First-principles data

TlSn₂Cl₆ in C2/m / r2SCAN+rVV10 / interband ε2 (3 eV): 0.44 / interband ε2 (5 eV): 2.1